When a K(i)^{0} center in trigonal Cd1 Cl6 K1 Sb1 (P312, trigonal) (27-atom supercell) is calculated with MS2, the net spin moment of the cell is 1 μB and the largest spin moment on one atom is 0.355 μB.
We ran mBEEF on the (001) facet of orthorhombic Ca2 Ir1 Sr1 (Cmcm, orthorhombic) (film 4.6 angstroms in thickness) and found that its work function is 2.76 eV.
We ran HISS on the (010) facet of monoclinic Ba3 La1 O4 (C2/m, monoclinic) (film 9.4 angstroms in thickness) and found that its theoretical band gap is 0.00 eV.
When the (110) surface of Cs2NaFeCl6 double perovskite (Fm-3m) (14.5 Å film) is calculated with r2SCAN+rVV10, the ionization potential is 6.65 eV.
When a C(i)^{0} center in tetragonal Ag4 Ca1 Y3 (P4/mmm, tetragonal) (32-atom cell, μ_i = μ_i(pure element)) is calculated with PET-OMAD-S (machine-learned potential), the formation energy is 0.95 eV.
We ran OFR2 on a Hf(Ta) center (site 1 of 2) in hexagonal C2 In1 P1 Ta4 (P-6m2, hexagonal) (1 of 16 replaced) (remark: doubtful: it includes the strain energy of another functional's geometry) and found that its substitution energy is -0.91 eV.
We ran PBEsol on orthorhombic La3 Ni1 Pt3 (Imm2, orthorhombic) and found that its lowest optical phonon at the zone centre (negative if imaginary) is 38.07 cm⁻¹.
We ran PBEsol on Ta2CoAl3 (P63/mmc) and found that its elastic constant C33 is 337.3 GPa, its elastic constant C44 is 126.0 GPa, its Poisson's ratio (Hill average) is 0.233, its longitudinal speed of sound in a polycrystal is 5.958 km/s, its transverse speed of sound in a polycrystal is 3.516 km/s and its elastic Debye temperature is 477.1 K.
We ran PBEsol on the (10-10) facet of hexagonal Eu1 Mg2 (P6_3/mmc, hexagonal) (film 10.8 angstroms in thickness) and found that its theoretical band gap is 0.00 eV.
When rhombohedral Cd1 Ni6 O14 Zn1 (R3, rhombohedral) is calculated with HSE06, the formation energy is -0.80 eV per atom.
When Pd substituting for Fe in L10 NiFe (P4/mmm) (25% Pd) is calculated with PBEsol, the lattice constant a is 2.522 Å, the lattice constant c is 3.562 Å, the mean distance from the doped site to its 12 nearest neighbours is 2.521 Å and the change in volume per atom is 5.116 %.
We ran LDA on a V(As)^{0} center in monoclinic As1 Bi1 Te2 Y4 (P2/m, monoclinic) (32-atom supercell) and found that its density of states within about 0.4 eV of the Fermi level is 0.472 states/eV per atom.